HSE06 run on Sc2ZrCo3 in P4/mmm, No. 123, Ta_Sc, on 1 of 8 sublattice sites finished: density of states within about 0.4 eV of the Fermi level = 0.374 states/eV per atom, spin polarisation near the Fermi level = 29.49 %, largest spin moment on one atom = 1.622 μB
LDA run on WMo2Cr in P4/mmm, No. 123 (remark: doubtful) finished: density of states within about 0.2 eV of the Fermi level = 0.651 states/eV per atom, mean Fermi velocity = 4.023 10⁵ m/s
HSE06 run on Hf5CN4(100) slab in C2/m, No. 12, film thickness 9.2 Å finished: calculated band gap = 0.0 eV
PET-OMat-S (machine-learned potential) run on LaCuIn2(001) slab in Cmcm, No. 63, film thickness 10.9 Å finished: surface energy = 0.9 J/m²
r2SCAN run on Ba3ScFe2O9 in P-3m1, No. 164, Sc_Ba^0 (site 2 of 2), supercell of 30 atoms finished: density of states within about 0.4 eV of the Fermi level = 0.110 states/eV per atom, net spin moment of the cell = 15 μB, largest spin moment on one atom = 3.877 μB
rVV10 run on Sn2PtSe6 in C2/m, Cl substituting for Se (next to 1 Pt and 2 Sn), 1 in 18 finished: substitution energy = -0.7 eV
r2SCAN+SOC run on ScZrS in P4/nmm, No. 129 finished: density of states within about 0.4 eV of the Fermi level = 0.781 states/eV per atom
vdW-DF2 run on MgCuP(11-20) slab in P63mc, No. 186, film thickness 7.9 Å finished: calculated band gap = 0.9 eV